First-principles data

## Ba2AcNpO6 (P21/c)
r²SCAN results
sizes of spin moments (with spin-orbit coupling, Np): 1.69 μB